the gas-phase dissociative ionization e⁻ + SbH2(OMe) → SbH(OMe)⁺ + H + 2 e⁻ was studied in r²SCAN-D4//ωB97X-D3(BJ) (remark: not checked against measurements), where its 0 K thermochemical limit for the reaction equals 10.43 eV.

Within r²SCAN-D4//ωB97X-D3(BJ), the product complex of the gas-phase ligand exchange Ir(acac)(cod) + BH3 → IrH(cod) + BH2OC(CH3)(CHC(CH3)(O)) (singlet; acac: acetylacetonate, cod: 1,5-cyclooctadiene) (remark: not checked against measurements) is found to have a H(298 K) − ΣH(free reactants, 298 K) of -147.3 kJ mol⁻¹.

Within detailed balance with unit sticking on r²SCAN+rVV10//rev-vdW-DF2, EtCpH adsorbed on Al/Ni-terminated NiAl(110) (EtCpH: 1-ethylcyclopentadiene) (remark: the same calculation in rev-vdW-DF2 missed its lab check on binding energies) is found to have a log10 k_des(200 °C) in s⁻¹ of 8.5, a log10 k_des(300 °C) in s⁻¹ of 10.1 and a log10 k_des(400 °C) in s⁻¹ of 11.1.

Within ωB97M-V/C-PCM//B3LYP-D4, the aqueous cleavage of the Si-O bond of Si(CH=CH2)(OH)2-OSiH3 (a cluster model of a low-k film or a silane's monolayer) by HF (3 further explicit waters, etchant at 1 mol/L, associative path) (remark: this method missed its lab check; the change with temperature is unreliable) is found to have a log₁₀(k_TST/s⁻¹) per bond (80 °C, [etchant] = 1 M) of 1.3.

Within transition-state theory on PBEsol with r²SCAN+rVV10's prefactor, a tungsten adatom on copper (100) (remark: the same calculation in r2SCAN+rVV10 missed its lab check on barriers; functionals disagree on its spin; the prefactor is assumed, and may be tenfold off) is found to have an exchange rate per path with a surface atom at 25 °C of 3000 s⁻¹, an exchange rate per path with a surface atom at 100 °C of 190000 s⁻¹, an exchange rate per path with a surface atom at 250 °C of 2.1e+07 s⁻¹ and an exchange rate per path with a surface atom at 400 °C of 2.8e+08 s⁻¹.

The Ni_Zn defect in wurtzite zinc oxide in P6₃mc, no. 186 (charge +1, 3 unpaired electrons, no free-carrier scattering, averaged over directions) was studied in r²SCAN + T-matrix and Boltzmann transport (remark: this method missed its lab check on dopants that give free carriers; the defect's scattering is probably a little low; leaves out scattering by the defect's spin or reorientation), where its κ_ph (T = 300 K, n_def = 1 × 10¹⁷ cm⁻³) equals 48.1 W/m-K, its lattice thermal conductivity at 300 K for a defect concentration of 1 × 10¹⁸ cm⁻³ equals 48.1 W/m-K, its phonon thermal conductivity at 300 K and a defect density of 1 × 10¹⁹ cm⁻³ equals 47.7 W/m-K, its κ_latt(300 K) at a defect concentration of 1×10²⁰ cm⁻³ equals 44.3 W/m-K and its κ_L at 300 K with 1 × 10²¹ defects/cm³ equals 29.4 W/m-K.

Within rev-vdW-DF2, an ordered monolayer of the phosphonic acid C6H7O3P (R-PO(OH)2 → RPO3* + H2, R = phenyl) on bare TiN(100) (4.48 molecules per nm², 2 per cell) (remark: not checked against measurements) is found to have a monolayer formation energy per molecule from the uncoated substrate and the vapor (negative values favorable) of -2.93 eV, a ΔE_rxn per unit area (vs uncoated surface + gas, negative if exothermic) of -13.1 eV/nm² and a φ (uncoated substrate) of 3.18 eV.

Within HISS, V_N defect in the interface region of Al₂O₃ on GaN(0001) (0.9 Å into the GaN from interface 2, the N face, (000-1), of GaN against Al2O3, at a site bonded to 1 Al + 3 Ga) (remark: one site in one model; the same calculation in HSE06 missed its lab check) is found to have an effective Hubbard correlation energy U of the defect at charge +1 of 2.75 eV and an effective Hubbard correlation energy U of the defect at charge 0 of 0.48 eV.

The band of the Hf-Cl stretch of Cl bonded to Hf (the higher in wavenumber of 2 such; one mode per cell) at the reacting site after the step O-H* + HfCl4 → O-HfCl3* + HCl on Ge(100)-(2×1) with 0.5 ML OH and 0.5 ML H (one of each on every dimer, OH all on one side of the row) (1.3 nm² cell) was studied in rev-vdW-DF2 (remark: not checked against measurements; the product may have lower forms), where its infrared intensity per cell for polarization perpendicular to the surface equals 31 km/mol.

Pca2₁ ZrO₂ with 6.25% Al on cation sites and 3.12% F on anion sites (stress-free, one quasi-random Zr30Al2O62F2 cell, single domain, axis 1 the long one and 3 along the polarization as counted from fluorite) was studied in r²SCAN+rVV10 (remark: not checked against measurements), where its e33 equals -1.76 C/m2, its e31 equals -2.11 C/m2, its e32 equals -1.96 C/m2, its e15 equals -0.55 C/m2 and its e24 equals 0.76 C/m2.

P_Si-O_C in 4H-silicon carbide in P6₃mc, no. 186 (in its lowest form at each charge) was studied in DD-r²SCAN (remark: the pair may not be bound; not checked against measurements), where its relaxation volume in charge state +3 with the Fermi level at the valence band maximum equals -1.4 Å³, its charge-state +3 relaxation volume, Fermi level pinned to the conduction band edge equals 0.0 Å³, its slope of defect formation energy vs. (001) biaxial tensile strain, charge state +3, Fermi level at VBM equals -113 meV/%, its minimum ∂E_form/∂ε over orientations, uniaxial tension along [100] with lateral relaxation, charge state +3, Fermi level at E_v equals -78 meV/% and its maximum strain derivative of the defect formation energy over orientations, uniaxial tension along [100], charge state +3, Fermi level at the VBM equals 20 meV/%.

the gas-phase dissociative ionization e⁻ + Si2F6 → SiF3SiF2⁺ + F + 2 e⁻ (parent molecule: hexafluorodisilane) was studied in ωB97M-V//ωB97X-D3(BJ) (remark: not checked against measurements), where its 0 K thermochemical limit for the reaction equals 14.94 eV.

gaseous Ga(EtCp)Me2⁺ (doublet, rearranged, cation of: (ethylcyclopentadienyl)dimethylgallium) was studied in ωB97X-D3(BJ), where its Ga-C distance (min.) equals 1.937 Å.

Within r²SCAN+rVV10, one H2O molecule in hydrogenated amorphous carbon (a-C:H) with 36% H (modelled as C96H54) (at one cell's lowest site, centred 2.15 Å from the nearest atom of the undisturbed glass, closest contact H to C 2.06 Å, at rest) (remark: the glass is a bond-switching model; for the intact gas, which may also react with the glass) is found to have an ω_harm of the guest (highest mode, fixed host) of 3670 cm⁻¹, a 2nd highest harmonic eigenfrequency of the guest with the glass immobilised of 3570 cm⁻¹, a 3rd highest harmonic frequency of the guest (host atoms fixed) of 1620 cm⁻¹, an ω_harm of the guest (4th highest mode, fixed host) of 470 cm⁻¹, an ω_harm of the guest (5th highest mode, fixed host) of 390 cm⁻¹ and an ω_harm of the guest (6th highest mode, fixed host) of 260 cm⁻¹.

initially bare Si(100), with buckled dimers (p(2×2)), after adsorbing 6.8 HBr per nm² (1.18 nm² cell) was studied in r²SCAN+rVV10 (remark: a rebuilt layer, which a real surface needn't reach), where its Q_Bader (mean, before modification) of surface Si that ends up bonded to 1 added H equals -0.10 e, its pre-modification average Si–Si back-bond distance (bonds that remain unbroken) at surface Si sites that bind 1 added H equals 2.367 Å and its mean Si–Si back-bond length after modification, intact back bonds of surface Si bonded to 1 added H equals 2.353 Å.

Within RPBE-D3//r²SCAN+rVV10, hydroxylated β-Ga₂O₃(010) (5.8 terminal + 5.8 bridging OH per nm²) with adsorbed O₂ (coverage 0.73 per nm², intact) (remark: not checked against measurements) is found to have a ΔE_ads (negative means binding) of -0.11 eV.